Simulation summary

r²SCAN+rVV10 gives ordered AgCd0.5Zn1.5GaS4 (P1) a volume of 20.9 Å³ per atom. RPBE gives the (101) face of L10 PdMn (P4/mmm) an adsorption energy of whole O2 in RPBE of -1.35 eV. r²SCAN gives β-sodium gallate a magnetic moment of 0.00 μB per atom. r²SCAN0, of the electrons alone, at long wavelengths predicts that the barium lead aluminum oxide Ba7PbAl16O32 (P3) has a refractive index of 1.660 and a birefringence of 0.004. band alignment in G0W0 (on r²SCAN's bands) gives the (100) face of strontium bismuth nitride Sr5Bi3N (I4/mcm) an ionisation energy by G0W0 of 3.49 eV and an electron affinity by G0W0 of 2.44 eV. r²SCAN gives ordered Ba0.5Ca0.5TiO3 (Fm-3m) a magnetic moment of 0.00 μB per atom. HSE gives barium zinc tungstate (Ba2ZnWO6) (Fm-3m) a theoretical least direct gap of 4.64 eV, a theoretical band gap with spin-orbit coupling of 4.55 eV, a density of 7.68 g/cm³ and an energy above competing phases of -4 meV/atom. r²SCAN predicts that the lanthanum thorium nitride La3ThN4 (Pm-3m) has a bulk modulus of 147 GPa. r²SCAN gives the (001) face of silver cadmium aluminum telluride AgCd2AlTe4 (I-42m) a surface energy of 0.34 J/m². HSE gives rock salt chromium nitride a theoretical band gap of 1.47 eV. r²SCAN gives the zirconium rhenium oxide Zr15ReO32 (P1) a bulk modulus of 208 GPa. r²SCAN+rVV10 gives the (331) surface of PtIn2 (Fm-3m) a surface energy of 1.20 J/m². r²SCAN gives the silver mercury fluoride Ag2HgF5 (C2/c) a density of 7.05 g/cm³, an energy above competing phases of 29 meV/atom, a cohesive energy of 2.69 eV/atom and a states at Fermi level of 0.11 per eV per atom. rev-vdW-DF2 gives melonite (nickel ditelluride) a barrier to sliding of 10.79 meV/Å² and a barrier to sliding, at the harder gap if there are two of 10.79 meV/Å². r²SCAN+rVV10 predicts that PdGe7Te16 (I-4) has a volume of 31.7 Å³ per atom. r²SCAN gives a neutral vacancy on the Br sublattice in Cd2AsBr (I-42d) a change of the net moment by a vacancy of 0.00 μB. r²SCAN+rVV10 predicts that a neutral vacancy on the O sublattice in Zn2AgBO4 (I-42m) has a change of the net moment by a vacancy of 0.00 μB. r²SCAN predicts that MgRuO4 (Cmcm) has a largest atomic moment of 0.76 μB, a magnetisation of 0.00 T and a lead of parallel spins over the best other order of -12 meV per magnetic atom. HSE gives the aluminum iridium tungsten oxide Al7IrW12O48 (P1) a theoretical least direct gap of 3.92 eV. GGA-PBEsol gives the (11-24) face of lanthanum palladium arsenide LaPdAs (P63/mmc) a surface energy of 1.08 J/m². r²SCAN+rVV10 gives intermetallic La5Bi3 (P63/mcm) a shear modulus of 29 GPa and a Young's modulus of 73 GPa. r²SCAN gives the (100) face of copper rhodium telluride CuRh2Te4 (Fd-3m) a surface energy of 0.65 J/m². r²SCAN+rVV10 predicts that TaHg3Cu8Si4Te8Se8 (C2) has a density of 6.42 g/cm³, an energy above competing phases of 146 meV/atom, a cohesive energy of 3.43 eV/atom and a states at Fermi level of 0.08 per eV per atom. the study of a defect (r²SCAN, against HSE06's band edges) gives C at the S position in zinc blende beryllium sulfide (F-43m) a defect's formation energy in mid-gap, under the growth that favours it of 3.80 eV. r²SCAN+rVV10, averaged at 300 K gives ZnTiNb2O8 (P2) a mean hole mass of 3.69 mₑ. r²SCAN gives the iridium zinc silicide Ir16ZnSi15 (Cm) a theoretical band gap of 0.00 eV. the study of doping limits (r²SCAN, against HSE06's band edges) gives VCu3Se2S2 (Cmm2) a n-type doping limit below the conduction-band bottom of -0.013 eV and a p-type doping limit above the valence-band top of -0.60 eV. r²SCAN gives the lithium iridium tantalum oxide Li17IrTa18O36 (P-3m1) a bulk modulus of 171 GPa. r²SCAN+U predicts that ordered Zr0.25Ti0.75O2 (Cmmm) has a magnetic moment of 0.00 μB per atom. r²SCAN+U gives the silver nickel tantalum oxide AgNi7Ta16O48 (P-1) a density of 8.43 g/cm³ and an energy above competing phases of 10 meV/atom. r²SCAN gives intermetallic Cu6Zn3Al (P21/m) a volume of 12.3 Å³ per atom. r²SCAN gives the (11-23) face of intermetallic Nb2Mn3Al (P63/mmc) a surface energy of 2.39 J/m².